Simulation summary

| Formula | Symmetry | Functional | V/N [Å³/atom] |
|---|---|---|---|
| SnTi2CaO6 | P21/m, monoclinic | DFT-r2SCAN | 11.6 |
| Hf15SrO31 | P1, triclinic | DFT-r2SCAN | 12.0 |
| PbCm2S4 | I-42d, tetragonal | DFT-HSE06 | 22.7 |
| Zn3SnSb4 | I-42m | DFT-r2SCAN | 29.4 |
| CrAlP2O2N4 | P21/m, monoclinic | DFT-r2SCAN | 9.1 |
| ZrHfCa2S6 | P21/c, monoclinic | DFT-r2SCAN | 22.1 |
| Be3Pd2Zr | P6/mmm, hexagonal | r2SCAN+rVV10 | 13.1 |
| Cu4TiSi | Cmcm, orthorhombic | DFT-r2SCAN | 12.6 |
| Si2Te3 | Cm, monoclinic | DFT-HSE06 | 42.5 |
| WMoSe4 | P-6m2 | r2SCAN+rVV10 | 20.7 |
| InZn2LiTe4 | I-42m, tetragonal | DFT-HSE06 | 30.8 |
| BiBa2Li | Fm-3m, cubic | r2SCAN+rVV10 | 38.5 |
| Sn2Rh3Si | P-62m, hexagonal | DFT-r2SCAN | 18.3 |
| BeNi2Li | Fm-3m, cubic | DFT-PBEsol | 9.3 |
| AlGaF6 | P312, trigonal | DFT-r2SCAN | 10.3 |
| Ga3InSe4 | P3m1, trigonal | r2SCAN+rVV10 | 25.8 |